DFT results

Task: estimate the r2SCAN+U result for Cu₂ZnIrO₆ (copper zinc iridium oxide) (P1).
Answer: distance to the convex hull 78 meV atom⁻¹, mass per unit volume 7.45 g/cm³ and formation enthalpy with spin-orbit coupling -0.928 eV atom⁻¹

Q: What does r²SCAN give for Ga₂₃O₂₇N₅ (P1)?
A: The distance to the convex hull is 68 meV atom⁻¹, the energy of cohesion is 4.78 eV atom⁻¹ and the mass per unit volume is 6.17 g/cm³.

Q: What does r²SCAN give for intermetallic Y₅AlSn₂ (I4/mcm)?
A: The net magnetic moment μ is 0.02 μB/atom.

Task: estimate the r²SCAN result for Y2Pd3Ag2 (C2/m).
Answer: average QTAIM charge of Y 1.77 e, average QTAIM charge of Pd -0.86 e and average QTAIM charge of Ag -0.48 e

Task: estimate the r²SCAN result for SrAuGa (P63/mmc).
Answer: absorptive part of the interband relative permittivity at 0.5 eV 47, absorptive part of the interband relative permittivity at 0.75 eV 17, absorptive part of the interband relative permittivity at 1 eV 8.5, absorptive part of the interband relative permittivity at 1.25 eV 11, absorptive part of the interband relative permittivity at 1.5 eV 15 and absorptive part of the interband relative permittivity at 2 eV 11

Task: estimate the r2SCAN+rVV10 result for ScPSe3 (R-3).
Answer: ratio of absorption cross-section to particle volume for a small sphere suspended in water at wavelengths of 400 to 700 nm 5.0 μm²/μm³ and ratio of absorption cross-section to particle volume for a small sphere suspended in water at wavelengths of 700 to 1350 nm 12 μm²/μm³

Q: What does HSE06 give for P₄S₃ (Pnma)?
A: The calculated direct band gap is 3.28 eV and the calculated energy gap including spin-orbit interaction is 3.24 eV.

Task: estimate the GW (G0W0@r2SCAN) result for BiScWO₆ (bismuth scandium tungsten oxide) (P-31c).
Answer: calculated direct band gap 3.43 eV, quasiparticle residue at the top of the valence band 0.77, quasiparticle renormalization factor Z at the CBM 0.79, calculated energy gap including spin-orbit interaction 2.54 eV and calculated SOC-corrected minimum direct gap 3.03 eV

Task: estimate the r2SCAN+rVV10 result for FrRbTe (francium rubidium telluride) (Pnma).
Answer: 4p-projected electron count per Rb site in the occupied bands 6.0, occupied Rb 4p band center relative to the valence band maximum -11.02 eV, 5s-projected electron count per Te site in the occupied bands 1.8, occupied Te 5s band center relative to the valence band maximum -8.88 eV, 5p-projected electron count per Te site in the occupied bands 5.3 and occupied Te 5p band center relative to the valence band maximum -0.35 eV

Task: estimate the r²SCAN result for intermetallic BaYMg₄ (F-43m).
Answer: bare conduction-electron plasma energy Ep 3.26 eV, lowest plasmon frequency 9.85 eV, Q_LSP (−ε′/ε″) at 633 nm 0.65, fraction of incident sunlight absorbed by an opaque specimen 35 %, visible light transmittance of a 10 nm film 41 % and average imaginary part of the interband relative permittivity (800–2500 nm) 45

Q: What does r²SCAN give for intermetallic Y₃Rh₂Ag (P4/mmm)?
A: The absorptive part of the interband relative permittivity at 0.5 eV is 53, the absorptive part of the interband relative permittivity at 0.75 eV is 33, the absorptive part of the interband relative permittivity at 1 eV is 25, the absorptive part of the interband relative permittivity at 1.25 eV is 18, the absorptive part of the interband relative permittivity at 1.5 eV is 13 and the absorptive part of the interband relative permittivity at 2 eV is 9.0.

Task: estimate the r2SCAN+rVV10 result for Y₆Sb₂Te₃Se (C2/m).
Answer: elastic shear modulus 38.0 GPa, tensile modulus 96.0 GPa, Poisson's coefficient ν 0.26, mass per unit volume 6.05 g/cm³, bulk modulus (K) 68.0 GPa and A^U 1.8

Task: estimate the r²SCAN result for LaHfB₄ (lanthanum hafnium boride) (P6/mmm).
Answer: 5d-projected electron count per La site in the occupied bands 2.2, mean energy of the filled lanthanum 5d states measured from the Fermi level -2.59 eV, 4f-projected electron count per La site in the occupied bands 0.2, mean energy of the filled lanthanum 4f states measured from the Fermi level -1.50 eV, 5d-projected electron count per Hf site in the occupied bands 2.9 and mean energy of the filled hafnium 5d states measured from the Fermi level -3.71 eV

Q: What does r2SCAN+rVV10 give for BaLaNi2Sb2 (P-3m1)?
A: The bare conduction-electron plasma energy Ep is 2.93 eV, the minimum unscreened plasma energy over polarizations is 0.53 eV, the lowest plasmon frequency is 11.79 eV, the fraction of incident sunlight absorbed by an opaque specimen is 55 %, the visible light transmittance of a 10 nm film is 52 % and the width of the photon-energy range with hyperbolic dispersion is 0.07 eV.

Task: estimate the r²SCAN result for Sc₂US₄ (scandium uranium sulfide) (Cmcm).
Answer: Sc–S nearest-neighbor distance 2.55 Å and U–S nearest-neighbor distance 2.80 Å

Q: What does r²SCAN give for Pd₆In₂As (palladium indium arsenide) (P-62m)?
A: The Pd–As nearest-neighbor distance is 2.48 Å and the Pd–In nearest-neighbor distance is 2.68 Å.